{"compound": "reaction Ir(MeCp)(chd)* → Ir(cyclo[CH2CHCHCHCHCH])(MeCp)* + H* on Ir(111) precovered with 5.0 O per nm²", "system": "1.61 nm² cell, chd: 1,3-cyclohexadiene", "method": "harmonic transition-state theory on optB88-vdW//rev-vdW-DF2", "remark": "the same calculation in rev-vdW-DF2 missed its lab check on clean surfaces' barriers; any barrier to entering the layer is left out; may be too fast, as any rise to the separated fragments isn't counted", "log10 of the reactive sticking probability at 300 °C, assuming no blocking by the layer": 0.0}
{"compound": "CH3CH(CH3)OH* → CH3C(CH3)OH* + H* on Rh(111) precovered with 9.9 CO/nm²", "system": "simulation cell of 1.01 nm² in the surface plane", "method": "harmonic transition-state theory on RPBE//rev-vdW-DF2", "remark": "the barrier may be too low, as DFT didn't follow the whole path; any barrier to entering the layer is left out; may be too fast, as any rise to the separated fragments isn't counted", "log10 of the reactive sticking probability at 300 °C, assuming no blocking by the layer": -20.2}
{"compound": "NH3* → NH2* + H* on Mo(110) precovered with 1.8 CH2CHCH2/nm²", "system": "simulation cell of 1.12 nm² in the surface plane", "method": "harmonic transition-state theory on optB88-vdW//rev-vdW-DF2", "remark": "the same calculation in rev-vdW-DF2 missed its lab check on clean surfaces' barriers; any barrier to entering the layer is left out", "log10 of the reactive sticking probability at 300 °C, assuming no blocking by the layer": -0.4}
{"compound": "the reaction Ru(EtCp)2* → Ru(EtCp)* + (EtCp)* on Ru(0001) precovered with 7.5 O per nm²", "system": "1.59 nm² cell", "method": "harmonic transition-state theory on RPBE//rev-vdW-DF2", "remark": "DFT didn't follow the whole path; may be too fast, as any rise to the separated fragments isn't counted", "log10 of the reactive sticking probability at 300 °C, assuming no blocking by the layer": -26.9}
{"compound": "the reaction Cu(hfac)2* → Cu(hfac)* + hfac* on Al-terminated θ-CuAl2(001) precovered with 3.8 CH3 per nm²", "system": "1.83 nm² cell, hfac: hexafluoroacetylacetonate", "method": "harmonic transition-state theory on rev-vdW-DF2", "remark": "this method missed its lab check on clean surfaces' barriers; the saddle has no imaginary mode on a rigid slab; the surface itself rearranges; the search may have missed a lower arrangement of the layer; may be too fast, as any rise to the separated fragments isn't counted", "log10 of the reactive sticking probability at 300 °C, assuming no blocking by the layer": 0.0}
{"compound": "the reaction HF* → F* + H* on Si-terminated tetragonal MoSi2(112) precovered with 14.5 F per nm²", "system": "1.24 nm² cell", "method": "harmonic transition-state theory on RPBE//rev-vdW-DF2", "remark": "the layer has a lower arrangement that the search missed; the surface itself rearranges; the layer rearranges into a higher form than its reference, and a lower one may exist; may include a further rebuilding of the surface", "log10 of the reactive sticking probability at 300 °C, assuming no blocking by the layer": -13.0}
{"compound": "reaction Ni(CH2CHCH2)(Cp)* → Ni(cyclo[CCHCHCHCH])(CH2CHCH2)* + H* on Al/Ni-terminated NiAl(110) precovered with 2.1 CH2CHCH2 per nm²", "system": "simulation cell of 0.94 nm² in the surface plane", "method": "harmonic transition-state theory on RPBE//rev-vdW-DF2", "remark": "may be too fast, as any rise to the separated fragments isn't counted", "log10 of the reactive sticking probability at 300 °C, assuming no blocking by the layer": -20.0}
{"compound": "reaction TaCp(CO)4* → TaCp(CO)3* + CO* on Si-terminated TaSi2(10-12)", "method": "harmonic transition-state theory on rev-vdW-DF2", "remark": "this method missed its lab check on barriers; no saddle, and the path may rise further", "log10 of the fraction of gas-phase collisions with the surface that lead to reaction at 300 °C": -0.2}